{"formula": "KLi₂SbSe₄", "sg": "I4̄2m", "case": "point defect Bi_Se, 1/16 substitution", "xc": "LDA", "remark": "doubtful: it includes the strain energy of another functional's geometry", "substitutional energy [eV]": 1.43}
{"formula": "TiSn3S2Se6", "sg": "Cm", "case": "sheet, 2 layers", "xc": "LDA", "work function φ [eV]": 6.11}
{"formula": "HfAl3", "sg": "Fmmm", "xc": "MACE-MPA-0 (machine-learned potential)", "volume [Å^3/atom]": 16.9}
{"formula": "Zn2PN3", "sg": "Cmc21", "case": "Co substituting for P, 1 in 6", "xc": "HSE06", "substitutional energy [eV]": 5.53}
{"formula": "Pt₅AgSi", "sg": "P4/mmm", "xc": "PBEsol", "DOS within ~0.4 eV of EF [states/eV per atom]": 0.727}
{"formula": "FeCoAl2", "sg": "I41/amd", "case": "Ni substituting for Fe, 12.5% Ni", "xc": "LDA", "remark": "doubtful: the run may have ended in a false, metastable or unconverged electronic or spin state", "DOS within ~0.4 eV of EF [states/eV per atom]": 0.836, "net spin magnetization integrated over the cell [μB]": 0.000, "largest local spin magnetic moment μ_spin [μB]": 0.000}
{"formula": "Mg₆LaCu₂", "sg": "P4/mmm", "case": "point defect Cd_Mg (site 2 of 3), 1/24 substitution", "xc": "HSE06", "DOS within ~0.4 eV of EF [states/eV per atom]": 0.444}
{"formula": "InAl2N2As", "sg": "Cm", "case": "C substituting for N (site 1 of 4), 1 in 12", "xc": "vdW-DF2", "remark": "doubtful: it includes the strain energy of another functional's geometry", "substitutional energy [eV]": 1.90}
{"formula": "Ca2Mn3FeC4", "sg": "C2", "xc": "r2SCAN", "remark": "doubtful", "theoretical electronic band gap [eV]": 0.00}
{"formula": "Pd₇B₃", "sg": "P6₃mc", "case": "point defect P_B, 1/12 substitution", "xc": "r2SCAN", "lattice parameter a [Å]": 7.704, "cell length c [Å]": 4.901, "mean dopant–neighbour distance over the 6 closest atoms [Å]": 2.319, "relative change in volume per atom [%]": 1.690}
{"formula": "FeCo₅Pd₂", "sg": "P3m1", "xc": "r2SCAN", "min. optical phonon freq. at Γ (imag. as negative) [1/cm]": -60.14}
{"formula": "Nb5Mn4Ru", "sg": "P4/mmm", "case": "(110) surface, 8.6 Å film", "xc": "HSE06", "remark": "doubtful: it includes the strain energy of another functional's geometry", "surface energy σ [J m-2]": 3.05}